compound & space group & case & functional & energy relative to the unstrained cell [meV/atom] & mean in-plane stress, positive in tension [GPa] \\
\hline
HgZn$_{3}$S$_{2}$Te$_{2}$ & P3m1 & ε$_{biax}$ = -1% in the (0001) plane & Stillinger-Weber (force field) & 2.620 & -1.679 \\